HfO2/SiO2/(001) Si heterostructure, O atom (bonded to 1 Si at 1.60 Å and 1 Hf at 2.04 Å with an angle of 124°; 2.7 Å from the defect's centre; 0.5 Å into the amorphous SiO2 from the SiO2/HfO2 interface nearest the channel's upper face) at interstitial O (charge -2; 3.1 Å into the amorphous SiO2 from the SiO2/HfO2 interface nearest the channel's upper face) in a stack by HSE06 ΔSCF (remark: atoms' shifts narrowly missed their lab check; one small model of the interface; includes a wider rearrangement of the stack; atoms move off their sites) → O 1s core-level shift relative to the mean binding energy inside the defect-free amorphous SiO2 on the channel's upper face -2.02 eV
SiO2/4H-SiC(1-100) interface, O atom (bonded to 1 H at 1.00 Å, 1 C at 1.52 Å and 1 Si at 1.84 Å; bonded to the added H; 1.1 Å into the amorphous SiO2 from the interface) at interstitial H (charge +1; 1.3 Å into the amorphous SiO2 from the interface) in a stack by PBEsol ΔSCF on HSE06 geometries (remark: atoms' shifts narrowly missed their lab check; one small model of the interface) → defect-induced shift in the O 1s binding energy of the same atom 3.07 eV, O 1s chemical shift due to initial-state effects, relative to the same atom in the defect-free system 2.94 eV, final-state contribution to the O 1s core-level shift relative to the same atom without the defect 0.13 eV
bixbyite Sc2O3, Zr_Sc, charge -1, on the Sc site with 6 O at 2.08 to 2.16 Å, atom: O with 3 Sc at 2.08 to 2.16 Å and 1 Zr at 2.35 Å, 2.4 Å from the defect by PBEsol ΔSCF on r2SCAN geometries (remark: such values missed their lab check) → E_B(O 1s) − E_B(O 1s, perfect crystal) -0.34 eV
a-InZnO (In:Zn = 1:2), hydroxyl's O at an O vacancy holding two H (charge +2) by HSE06 ΔSCF on r2SCAN geometries (remark: a learned potential made the glass; without the cell's charged background, about 0.2 eV higher per unit of positive charge) → average O 1s chemical shift from the mean oxygen binding energy in the defect-free film (7 sites) 1.49 eV, shift in O 1s core-electron binding energy (ΔCEBE) from the O average of the film without defects, minimum of 7 sites 0.87 eV, XPS binding-energy shift of O 1s from the oxygen average in the defect-free film (highest value among 7 sites) 1.99 eV
a-GaZnO (Ga:Zn = 1:1), O atom (of a hydroxyl; neighbours Zn at 1.96 Å (which has 4 O), Ga at 2.11 Å (5 O), Zn at 2.27 Å (5 O); H at 0.974 Å; 0.97 Å from the defect) at interstitial H (charge -1; as a hydroxyl; nearest metals Zn at 2.4 Å, Zn at 2.5 Å, Ga at 2.6 Å, Ga at 2.8 Å and Zn at 3.0 Å) by HSE06 ΔSCF on r2SCAN geometries (remark: a learned potential made the glass; metals trap two of the electrons; includes a lasting rearrangement of the glass; without the cell's charged background, about 0.2 eV higher per unit of positive charge) → O 1s XPS binding energy shift vs. the mean over O atoms in the defect-free film 0.55 eV
amorphous indium gallium zinc oxide with an atomic ratio of In:Ga:Zn = 4:2:3, O atom (neighbours Ga at 1.91 Å (which has 4 O), Zn at 2.00 Å (3 O), In at 2.13 Å (5 O); 2.35 Å from the defect) at an O vacancy with one H 3.7 Å away (charge -1; as H on metal; the missing O was bonded to 1 In, 1 Ga and 2 Zn; the metals nearest to the vacant site are Zn at 1.6 Å, In at 2.0 Å, In at 2.2 Å, Zn at 2.3 Å and Ga at 3.0 Å) by HSE06 ΔSCF on r2SCAN geometries (remark: not checked against measurements; a learned potential made the glass; it may ionize in a larger cell; metals trap two of the electrons, and in HSE06 such forms are almost never as stable as charge +1; without the cell's charged background, about 0.2 eV higher per unit of positive charge) → O 1s XPS binding energy shift vs. the mean over O atoms in the defect-free film -0.38 eV
a-SiO2 between two TiN(001) contacts (1.7 extra O/nm²), O atom (bonded to 2 Si at 1.61 to 1.66 Å with an angle of 138°; 2.4 Å from the defect's centre; 3.7 Å into the amorphous SiO2 from the electrode's outer plane) at an O vacancy (1.9 Å into the amorphous SiO2 from the electrode's outer plane) in a stack by PBEsol ΔSCF on r2SCAN geometries (remark: atoms' shifts narrowly missed their lab check; one small model of the interface) → defect-induced shift in the O 1s binding energy of the same atom -0.81 eV, O 1s chemical shift due to initial-state effects, relative to the same atom in the defect-free system -0.38 eV, final-state contribution to the O 1s core-level shift relative to the same atom without the defect -0.43 eV
amorphous indium gallium zinc oxide with an atomic ratio of In:Ga:Zn = 1:3:6, hydroxyl's O at an O vacancy holding two H (charge +2) by r2SCAN ΔSCF (remark: a learned potential made the glass; without the cell's charged background, about 0.2 eV higher per unit of positive charge; some sites aren't minima in HSE06; some sites include a lasting rearrangement of the glass) → average O 1s chemical shift from the mean oxygen binding energy in the defect-free film (8 sites) 1.54 eV, shift in O 1s core-electron binding energy (ΔCEBE) from the O average of the film without defects, minimum of 8 sites 1.00 eV, XPS binding-energy shift of O 1s from the oxygen average in the defect-free film (highest value among 8 sites) 2.09 eV
clean Si0.5Ge0.5(100)-p(2×2) with buckled dimers, O atom (bonded to H and O, and to Si of the surface) of intact adsorbed H2O2, θ = 0.82 nm⁻² by PBEsol ΔSCF on r2SCAN+rVV10 geometries (remark: not checked against measurements; one random arrangement of the alloy; at best metastable, as a reacted form is lower; less sure, as electrons probably drifted into a level that the hole pulls down) → O 1s core-electron binding energy shift (ΔCEBE) from the O with bonded neighbours H and O in H2O2 vapour -1.89 eV
SiO2-on-silicon system with (111) substrate orientation, O atom (bonded to 1 H at 0.99 Å and 2 Si at 1.75 to 1.86 Å; bonded to the added H; 0.9 Å into the amorphous SiO2 from the interface) at interstitial H (charge +1; 1.4 Å into the amorphous SiO2 from the interface) in a stack by PBEsol ΔSCF on HSE06 geometries (remark: atoms' shifts narrowly missed their lab check; one small model of the interface) → defect-induced shift in the O 1s binding energy of the same atom 3.00 eV, O 1s chemical shift due to initial-state effects, relative to the same atom in the defect-free system 2.84 eV, final-state contribution to the O 1s core-level shift relative to the same atom without the defect 0.16 eV
monoclinic HfO2 in P21/c, Ca on Hf's site next to W on Hf's site, charge 0, atom: O with 1 W at 1.83 Å, 1 Hf at 2.19 Å and 1 Ca at 2.42 Å, 1.8 Å from the defect by HSE06 ΔSCF on r2SCAN geometries (remark: such values missed their lab check) → O 1s BE shift referenced to the same crystallographic site in the pristine host 0.71 eV, O 1s core-level shift with respect to the site-averaged pristine bulk value 0.45 eV
Hf0.5Zr0.5O2/SiO2/(001) Si heterostructure, O atom (bonded to 1 Si at 1.63 Å and 1 Hf at 1.97 Å with an angle of 142°; 0.8 Å from the defect's centre; 0.8 Å into the amorphous SiO2 from the SiO2/Hf0.5Zr0.5O2 interface nearest the channel's lower face) at an O vacancy (charge 0; 0.8 Å into the amorphous SiO2 from the SiO2/Hf0.5Zr0.5O2 interface nearest the channel's lower face) in a stack by r2SCAN ΔSCF on HSE06 geometries (remark: atoms' shifts narrowly missed their lab check; one small model of the interface; atoms move off their sites) → O 1s core-level shift relative to the mean binding energy inside the defect-free amorphous SiO2 on the channel's upper face -1.06 eV
α-cristobalite SiO2(101) with 4.9 Q³ silanols/nm², O atom (in C4H13N2OSi; bonded to H and Si; accepting an H bond from O, donating an H bond to O) of the adsorbed product of the step O-SiH(NMe2)2* + H2O2 → O-Si(NMe2)2(OH)* + H2O (earlier: SiH(NMe2)3 binds at O-H and loses NMe2 as HNMe2), θ = 0.61 nm⁻² by HSE06 ΔSCF on r2SCAN+rVV10 geometries (remark: not checked against measurements; the product may have lower forms) → O 1s core-electron binding energy shift (ΔCEBE) from the O with bonded neighbours H and O in H2O2 vapour -2.39 eV
bixbyite In2O3 in Ia-3, (Ti_In + C_O) complex, charge +1, on the In site with 6 O at 2.13 to 2.23 Å, atom: O with 1 C at 1.53 Å, 1 Ti at 2.03 Å and 2 In at 2.40 to 2.42 Å, 1.5 Å from the defect by r2SCAN ΔSCF (remark: such values missed their lab check) → E_B(O 1s) − E_B(O 1s, perfect crystal) 1.52 eV, initial-state term of ΔE_B(O 1s) (defective minus perfect crystal) 1.60 eV, final-state contribution to the O 1s core-level shift relative to the perfect crystal -0.08 eV
amorphous In-Ga oxide (In:Ga = 1:5), O atom (neighbours Ga at 1.86 Å (which has 4 O), Ga at 1.89 Å (3 O), In at 2.13 Å (6 O); 2.42 Å from the defect) at an O vacancy holding one H (charge -1; as H on metal; the missing O was bonded to 1 In and 2 Ga; nearest metals Ga at 1.4 Å, Ga at 1.6 Å, In at 2.4 Å, Ga at 2.9 Å and Ga at 3.4 Å) by LAK ΔSCF on r2SCAN geometries (remark: not checked against measurements; a learned potential made the glass; metals trap two of the electrons, and in HSE06 such forms are almost never as stable as charge +1; without the cell's charged background, about 0.2 eV higher per unit of positive charge) → O 1s XPS binding energy shift vs. the mean over O atoms in the defect-free film -0.75 eV
amorphous indium gallium zinc oxide with an atomic ratio of In:Ga:Zn = 3:1:1, O atom (of a hydroxyl; neighbours In at 2.27 Å (which has 5 O), In at 2.28 Å (5 O), In at 2.29 Å (6 O); H at 0.967 Å; 0.97 Å from the defect) at interstitial H (charge +1; as a hydroxyl; nearest metals In at 2.5 Å, Ga at 2.6 Å, In at 2.7 Å, In at 2.7 Å and In at 2.7 Å) by HSE06 ΔSCF on r2SCAN geometries (remark: a learned potential made the glass; without the cell's charged background, about 0.2 eV higher per unit of positive charge) → O 1s XPS binding energy shift vs. the mean over O atoms in the defect-free film 1.85 eV
a-InGaO (In:Ga = 3:1), O atom (of a hydroxyl; neighbours In at 2.08 Å (which has 5 O), In at 2.24 Å (6 O); H at 0.990 Å; 0.99 Å from the defect) at interstitial H (charge -1; as a hydroxyl; nearest metals In at 2.6 Å, In at 2.6 Å, In at 3.0 Å, In at 3.0 Å and Ga at 3.2 Å) by LAK ΔSCF on r2SCAN geometries (remark: a learned potential made the glass; it may ionize in a larger cell; metals trap two of the electrons, and in HSE06 such forms are almost never as stable as charge +1; includes a lasting rearrangement of the glass; without the cell's charged background, about 0.2 eV higher per unit of positive charge) → O 1s XPS binding energy shift vs. the mean over O atoms in the defect-free film 1.04 eV
a-GaZnO (Ga:Zn = 1:2), O atom (neighbours Ga at 1.80 Å (which has 4 O), Ga at 1.89 Å (4 O), Zn at 1.98 Å (4 O)), pristine structure from quench run 3 by r2SCAN ΔSCF (remark: not checked against measurements; a learned potential made the glass) → O 1s XPS binding energy shift vs. the mean over O atoms in the defect-free film 0.04 eV
amorphous indium gallium zinc oxide with an atomic ratio of In:Ga:Zn = 2:1:2, O atom (neighbours Zn at 1.95 Å (which has 4 O), Zn at 2.00 Å (4 O), Zn at 2.05 Å (5 O), In at 2.34 Å (5 O); 2.66 Å from the defect) at an O vacancy holding one H (charge -1; as H on metal; the missing O was bonded to 1 In, 1 Ga and 1 Zn; nearest metals Ga at 1.8 Å, Zn at 1.9 Å, Zn at 2.5 Å, In at 2.7 Å and Ga at 3.6 Å) by LAK ΔSCF on r2SCAN geometries (remark: not checked against measurements; a learned potential made the glass; it may ionize in a larger cell; metals trap two of the electrons, and in HSE06 such forms are almost never as stable as charge +1; without the cell's charged background, about 0.2 eV higher per unit of positive charge) → O 1s XPS binding energy shift vs. the mean over O atoms in the defect-free film -0.70 eV
A-type La2O3, (V_O + Si_La) complex, charge +3, on the O site with 6 La at 2.73 Å and the O site with 4 La at 2.37 to 2.45 Å, atom: O with 1 Si at 1.68 Å and 3 La at 2.45 to 2.51 Å, 1.7 Å from the defect by r2SCAN ΔSCF (remark: such values missed their lab check) → O 1s BE shift referenced to the same crystallographic site in the pristine host 1.62 eV, O 1s core-level shift with respect to the site-averaged pristine bulk value 1.75 eV, O 1s initial-state CLS vs. the equivalent site in defect-free bulk 0.98 eV, final-state contribution to the O 1s core-level shift relative to the same site in the perfect crystal 0.64 eV
amorphous In-Ga-Zn oxide (In:Ga:Zn = 1:2:1), O atom (of a hydroxyl; neighbours Ga at 1.89 Å (which has 4 O), In at 2.23 Å (6 O); H at 0.975 Å; 0.98 Å from the defect) at interstitial H (charge +1; as a hydroxyl; nearest metals Ga at 2.5 Å, In at 2.7 Å, In at 3.0 Å, Zn at 3.0 Å and Ga at 3.1 Å) by LAK ΔSCF on r2SCAN geometries (remark: a learned potential made the glass; without the cell's charged background, about 0.2 eV higher per unit of positive charge) → O 1s XPS binding energy shift vs. the mean over O atoms in the defect-free film 1.86 eV
clean (100)-oriented TiN surface, O atom (in OH; bonded to H, and to Ti of the surface) of the adsorbed product of the step H2O → OH* + H* (H2O dissociates at a bond to H), θ = 0.86 nm⁻² by PBEsol ΔSCF on r2SCAN+rVV10 geometries (remark: not checked against measurements; the product may have lower forms) → shift in O 1s core ionisation energy (binding energy plus adsorbate-free surface work function) relative to oxygen attached to 2 H in H2O gas -6.34 eV
orthorhombic Hf0.5Zr0.5O2(100) on amorphous SiO2, O atom (bonded to 3 Si at 1.69 to 1.78 Å; 4.2 Å from the defect's centre; 6.3 Å into the amorphous SiO2 from the other interface) at an O vacancy (charge +2; 3.0 Å into the amorphous SiO2 from the interface) in a stack by HSE06 ΔSCF (remark: atoms' shifts narrowly missed their lab check; one small model of the interface; the alloy is an ordered stand-in; includes this model's interface dipole) → O 1s XPS shift relative to the mean line of pristine orthorhombic Hf0.5Zr0.5O2 5.05 eV
a-InZnO (In:Zn = 5:1), O atom (neighbours In at 2.17 Å (which has 5 O), In at 2.20 Å (5 O), In at 2.29 Å (5 O), In at 2.45 Å (5 O); 2.4 Å from the defect) at an O vacancy (charge +2; the missing O was bonded to 3 In; nearest metals In at 2.5 Å, In at 2.6 Å, In at 2.6 Å, In at 3.4 Å and In at 3.4 Å) by HSE06 ΔSCF on r2SCAN geometries (remark: not checked against measurements; a learned potential made the glass; without the cell's charged background, about 0.2 eV higher per unit of positive charge) → O 1s XPS binding energy shift vs. the mean over O atoms in the defect-free film 0.77 eV